Crystal; Space group; Functional; D_calc [g/cm^3]; Mean nearest-neighbour distance [angstrom]; Unit-cell parameter a [angstrom]; Unit-cell parameter b [angstrom]; Lattice parameter c [angstrom]; avg. 1NN shell distance (P site) [angstrom]
orthorhombic GaAlBP3; C2221, orthorhombic; GGA-PBE; 3.206; 2.134; 5.236; 15.41; 5.146; 2.023